First-principles data

Compound; Symmetry; Case; Theory; Crystal density [g/cm3]; Average nearest-neighbor distance [Å]; Unit-cell edge length a [Å]; b [Å]; Lattice parameter c [Å]
BiCu2YO2Se2; Cmm2; Cmm2 order; HSE; 7.593; 2.387; 5.505; 16.50; 8.880